First-principles data

crystal  symmetry  theory  result
Cl8S14Sn4W7  P3, #143  r2SCAN+rVV10  volume 23 Å³/atom
RuPt2P6  P-31m  DFT-r2SCAN  energy of formation -0.4 eV/atom